Calculated properties

HSE06 gives tetragonal (P42/nmc) ZrO2 with Dy on 12.5% of the cation sites and compensating vacancies on 3.12% of the O sites (stress-free, one quasi-random Zr28Dy4O62 cell) (remark: not checked against measurements; the tetragonal cell is distorted, and is tetragonal only on average) a shortest cell edge in the pseudocubic setting of 5.129 angstrom, an intermediate pseudocubic lattice constant of 5.130 angstrom and a longest pseudocubic lattice parameter of 5.158 angstrom.

ωB97X-D3(BJ) gives gaseous SiClBr3⁺ (doublet, cation of: tribromochlorosilane) a minimum Hirshfeld spin population on any Br atom of 0.00 and a maximum Hirshfeld atomic spin population for Br of 0.50.

r2SCAN predicts that Si-doped Σ5 (210)[001] symmetric tilt grain boundary of bcc W (substituting for W 0.6 Å from the boundary plane, one solute atom per 0.90 nm²) (remark: this method missed its lab check) has an impurity segregation energy with respect to the substitutional position in bulk W (negative = attractive) of -2.17 eV.

LAK on r2SCAN geometries gives an O atom (bonded to 1 In, 1 Ga and 1 Zn; 2.88 Å from the defect) at interstitial H (charge -1; as H on metal; nearest metals Ga at 1.6 Å, Ga at 2.0 Å, In at 2.6 Å, Zn at 3.5 Å and Zn at 3.5 Å) in amorphous InGaZnO4 (cooled at 270 K/ps) (remark: such values missed their lab check; a learned potential made the glass; usually not the lowest form at this charge) a NQCC C_Q for ¹⁷O of -5.40 MHz.

r2SCAN+rVV10//rev-vdW-DF2 predicts that the NH3* + Cl* → NH2* + HCl* step on the (111) surface of Ir (remark: not checked against measurements) has a ΔE_rxn (species adsorbed separately) of 1.61 eV.

PBE0-D3(BJ)//ωB97X-D3(BJ) predicts that the Cl⁻ + WSCl3⁺ ion-pair channel of gas-phase WSCl4 under electron impact (remark: not checked against measurements) has a thermodynamic threshold energy at 0 K of 7.10 eV.

r2SCAN+rVV10 gives one adsorbed copper atom on a dimerized Si(100)-(2×1) surface whose dimer atoms each carry a single chlorine atom (unreacted with the surface) (remark: this method missed its lab check; an atom lies within the surface) a binding energy relative to the free atom (positive = bound) of 2.22 eV.

ωB97M-V//ωB97X-D3(BJ) predicts that F loss from SiF(NH2)3⁺ to give Si(NH2)3⁺ in the gas phase (remark: not checked against measurements) has a 0 K dissociation energy of 3.27 eV.

HSE06-D3(BJ)//r2SCAN+rVV10 gives the reaction O-H* + AlMe2(OiPr) → O-AlMe(OiPr)* + CH4 (first ligand exchange) on OH-terminated α-Al2O3(0001) with a bridging-OH coverage of 15.3 per nm² (1.37 nm² cell) (remark: not checked against measurements) an E_ads of the unreacted molecule (negative = bound) of -2.33 eV, an E_rxn (separated products vs. separated reactants) of -2.70 eV, an energy change from the separated reactants to the separated products, at the energetically preferred site found of -3.11 eV, a reaction energy to the adsorbed product state, referenced to the separated reactants, before desorption of -2.90 eV and a desorption energy of the gaseous product of 0.20 eV.

r2SCAN gives slip by 1/2[1-10] on (111) in TiAl [P4/mmm] (under 3% tensile strain along the plane's normal, counting the work against that constant stress) a magnitude of the slip displacement vector of 2.812 angstrom.

r2SCAN+rVV10 predicts that tetragonal (P42/nmc) ZrO2 with Gd on 6.25% of the cation sites, Ce on 3.12% of the cation sites and compensating vacancies on 1.56% of the O sites (stress-free, one quasi-random Zr29Gd2CeO63 cell) (remark: not checked against measurements) has a bulk modulus K (VRH) of 195 GPa and an isotropic aggregate shear modulus, (GV + GR)/2 of 59 GPa.

r2SCAN ΔSCF on HSE06 geometries gives a Si atom (bonded to 1 H at 1.48 Å, 1 O at 1.66 Å and 2 Si at 2.33 Å; 0.7 Å into the Si from the interface) in a stack of Al2O3/Si(001) (remark: atoms' shifts narrowly missed their lab check; one small model of the interface; the frozen core made Si's shifts 12% too large in test molecules) a core-level shift (CLS) of Si 2p from its mean binding energy at interior sites of the silicon layer of 0.89 eV.

r2SCAN ΔSCF on r2SCAN+rVV10 geometries gives a C atom (bonded to H, 2 C and Co, and to Ti of the surface; C-C 1.43 Å, C-Co 2.16 Å, C-surface Ti 2.33 Å) of intact adsorbed CoCp2 on bare TiSi2 (001) substrate (C54 phase) (coverage 0.64 per nm²) (remark: its lab check passed, but had no case like this; the thin slab distorts; the surface is metastable, as it has a lower form; partly dissociated, with a bond stretched by over 18%) a C 1s core-level binding energy relative to EF (calibrated against one experimental peak) of 284.61 eV.

ωB97X-D3(BJ) predicts that gaseous RuF3(OH) (name: trifluoro(hydroxo)ruthenium) (remark: a ground state's spin is unsure) has a Hirshfeld charge q(Ru) of 0.94 e, a minimum Hirshfeld atomic charge q(F) of -0.28 e, a most positive Hirshfeld charge on a single F atom of -0.25 e, a q_Hirshfeld(OH) of -0.13 e, a Hirshfeld atomic spin population of ruthenium of 3.05 and a minimum Hirshfeld spin population on any F atom of 0.20.

ωB97X-V predicts that the gas-phase reaction MoO2Br2 + Si(NH2)4 → MoO(NHSi(NH2)3)(OH)Br2 (second reactant: a molecular model of an amino group; surface modeled: silicon nitride) (remark: the new group bends back onto the metal, which a surface may not allow) has a H···N distance for the cleaved bond in the product of 3.75 angstrom, a BO_Mayer(H–N) of the broken bond in the product of 0.00, a r(Mo–N) for the bond formed in the product of 1.90 angstrom, a MBO of the newly formed Mo–N bond in the product of 1.20, a r(H–O) for the bond formed in the product of 0.97 angstrom and a MBO of the newly formed H–O bond in the product of 0.93.

RPBE//rev-vdW-DF2 predicts that CH3N(C)CH3* → CH3N(C)CH2* + H* on Ru(0001) (remark: not checked against measurements) has a ΔE_rxn (species adsorbed separately) of 0.17 eV.